Calculated properties

According to ωB97X-D3(BJ), gaseous MoOFCl⁻ (doublet, anion of: chlorofluorooxomolybdenum) has a F Hirshfeld spin population of 0.04 and a Cl Hirshfeld spin population of 0.07.
At the B2GP-PLYP-D3(BJ)//ωB97X-D3(BJ) level, the gas-phase dissociative ionization e⁻ + BCl2(NHMe) → BCl2 + NHMe⁺ (rearranged) + 2 e⁻ (remark: not checked against measurements) shows a thermochemical reaction threshold ΔE(0 K) of 11.52 eV.
According to r2SCAN-D4//ωB97X-D3(BJ), the gas-phase ion-pair formation e⁻ + Al(NEtMe2) → Al⁻ + NEtMe2⁺ + e⁻ (remark: not checked against measurements) has a thermochemical reaction threshold ΔE(0 K) of 7.46 eV.
According to HSE06, a Mg atom occupying a Si lattice site in α-quartz silica (total magnetization (μB): 0 for q = 0, 1 for q = -1) (remark: it has rearranged away from the named sites; a lower electronic state was found; one vibration describes it poorly; such barriers missed their lab check, and real ones can be far lower) has a classical barrier for electron capture at charge state 0 (configuration-coordinate diagram) of 0.00 eV and a classical hole-capture energy barrier from the crossing of the configuration-coordinate curves, initial charge -1 of 0.00 eV.
At the r2SCAN+rVV10 level, one Hf atom on substrate-free monolayer 1H-MoS2 with a Mo-centred vacancy including three of its first-shell S atoms (cut from the top face) (at its adsorption site for approach from above, sheet supercell of 77 atoms) shows a HOMO level, with the atom-side vacuum level as zero of -5.97 eV and an E_LUMO − E_vac (atom side) of -5.66 eV.
At the r2SCAN+rVV10 level, the reaction AsH3(g) + H* → AsH2* + H2(g) (exchange with a surface group; the two bonds swap partners) at a surface Si atom on H-terminated Si(111) (1.15 nm² supercell) (remark: its k-points omit Γ, so the gap may be too wide) shows an E_HOMO (slab, vs. vacuum, before reaction) of -5.00 eV, a vacuum-aligned lowest empty level of the slab before the surface reaction of -3.74 eV and a slab HOMO energy vs. vacuum after reaction (any gas-phase product removed) of -5.01 eV.
At the rev-vdW-DF2 level, a van der Waals stack of two oppositely oriented ZrSe2 monolayers in the AbC AcB arrangement (stacking written from the bottom layer up, anion sites capitalized, field D/ε0 applied normal to the layers, positive toward the top, no relaxation in the field) (remark: not checked against measurements) shows an αzz/ε_0 (out-of-plane electronic polarizability per area, from the slope of potential step vs. field) of 10.66 angstrom.
According to r2SCAN on r2SCAN+rVV10 geometries, a freestanding (100)-oriented Hf0.5Zr0.5O2 thin film 6 cation layers thick, cut from the ferroelectric orthorhombic Pca2_1 phase (polar axis c, Hf and Zr in alternate planes, 1×2 cell, bare, doped with 2 Gd for Hf and 1 O vacancy per 51 Å² cell, dopants in the outermost cation layer at the face with the lower vacuum level before doping) (remark: the same calculation in r2SCAN+rVV10 missed its lab check; the doped film is only metastable; the doped film is only metastable with the dopants in the middle) has a segregation energy referenced to dopants in the middle of the film (negative when segregation is favored) of -0.536 eV per Gd.
At the r2SCAN+SOC + Boltzmann transport level, phi-AgIn2 (space group #140) (remark: the same calculation in r2SCAN missed its lab check) shows a phonon-limited electrical resistivity along a at 295 K of 13.2 μΩ-cm, a phonon-limited electrical resistivity along c at 295 K of 14.5 μΩ-cm and a direction-averaged phonon-limited resistivity at 295 K of 13.6 μΩ-cm.
According to CCSD(T)//ωB97X-D3(BJ), the ReOF + F⁻ channel of DEA to gaseous ReOF2 (remark: not checked against measurements; some of this molecule's thresholds have a large triples correction) has a thermochemical reaction threshold ΔE(0 K) of 2.06 eV.
At the HSE06 on r2SCAN geometries level, Ta-doped InGaZnO4 (R3m, 11.1% of Ga sites substituted, 1.4×10²¹ cm⁻³) (Ga and Zn on separate crystal planes, periodically arranged neutral dopants, cell fixed to the undoped r2SCAN one, spin-orbit interaction omitted) (remark: not checked against measurements) shows a Fermi level referenced to the CBM in the charged, jellium-compensated undoped cell with as many conduction electrons of 2.001 eV.
According to ωB97M-V/C-PCM//B3LYP-D4, the aqueous cleavage of the Si-O bond of Si(OSiH3)2Cl-OSiH3 (a cluster model of SiO2) by OH⁻ (3 further explicit waters, etchant at 1 mol/L, associative path) (remark: this method missed its lab check) has an activation free energy at 25 °C (largest rise from the reactants or any earlier minimum) of 59.7 kJ/mol and a log10 of the per-bond transition state theory rate in s⁻¹ at 25 °C in 1 M etchant of 2.3.
According to RPBE//rev-vdW-DF2, adsorbed layer of Br atoms on Mo(321) (surface cell area 1.11 nm²) (remark: a forced packing, past saturation) has an average formation energy per adsorbate at a coverage of 12.6 nm⁻², relative to gas-phase Br2 of -0.99 eV.
According to DD-RSH-CAM, a F atom occupying an O lattice site in tetragonal lead titanate (1b site, CN = 1 (Ti), d_avg = 1.76 Å) has a dNN(F–Ti) at q = +1 of 1.87 angstrom, an off-centre displacement of the F atom at charge +1 of 0.21 angstrom, a dNN(F–Ti) at q = 0 of 1.99 angstrom and an off-centre displacement of the F atom at charge 0 of 0.04 angstrom.
According to r2SCAN+rVV10, Pb-doped polar orthorhombic HfO2 (Pca2₁) with Pb on 3.12% of cation sites and charge-compensating vacancies on 1.56% of O sites (0 GPa, Hf31PbO63 quasirandom supercell, single configuration, single domain, 1-axis on the long axis, 3-axis on the polarization vector as defined from cubic fluorite) (remark: not checked against measurements) has a piezoelectric charge constant d33 of -1.9 pm/V, a piezoelectric charge constant d31 of -2.6 pm/V, a piezoelectric charge constant d32 of -2.5 pm/V, a piezoelectric charge constant d15 of -2.5 pm/V, a piezoelectric charge constant d24 of 6.5 pm/V and a thin-film piezoelectric coefficient d33,f along c, substrate-clamped of -3.46 pm/V.
At the HSE06 on r2SCAN+rVV10 geometries level, polar orthorhombic (Pca21) ZrO2 with La on 3.12% of the cation sites and F on 1.56% of the anion sites (zero external stress, random alloy modelled by one Zr31LaO63F SQS) (remark: not checked against measurements) shows a calculated energy gap (counting any defect levels) of 5.51 eV.